Simulation summary

According to PET-OMat-S (machine-learned potential), Sb substituting for Te (site 2 of 2) in NbWSe3Te (space group P3m1) (1 in 6) (remark: doubtful: it includes the strain energy of another functional's geometry) has an energy of substitution of 0.90 eV. At the r2SCAN+rVV10 level, hafnium at the titanium position (HfTi) in TiTaCr4 (space group F-43m) (sublattice concentration 1/4) shows an energy of substitution of 0.14 eV. At the r2SCAN level, magnesium at the indium position (MgIn) in Cs2RbInI4 (space group P2/m) (sublattice concentration 1/4) shows an energy of substitution of 0.66 eV. At the LAK level, antimony at the gallium position (SbGa) in α-silver gallate (space group R-3m) (sublattice concentration 1/7) (remark: doubtful: it includes the strain energy of another functional's geometry) shows an energy of substitution of 2.96 eV. At the r2SCAN level, antimony at the silicon position (SbSi) in ZnTiSiO5 (space group Cc) (sublattice concentration 1/4) shows an energy of substitution of 6.72 eV. According to SCAN, germanium at the aluminum position (GeAl) (next to 8 Al and 4 Ti) in TiMoAl6 (space group P4/mmm) (sublattice concentration 1/24) (remark: doubtful: it includes the strain energy of another functional's geometry) has an energy of substitution of 0.06 eV. According to optPBE-vdW, tungsten at the niobium position (WNb) in TiNbCo6 (space group P-6m2) (sublattice concentration 1/6) (remark: doubtful: it includes the strain energy of another functional's geometry) has an energy of substitution of 0.19 eV. At the HSE06 level, zirconium at the titanium position (ZrTi) in TiTaGe (space group P31m) (sublattice concentration 1/9) shows an energy of substitution of 0.66 eV.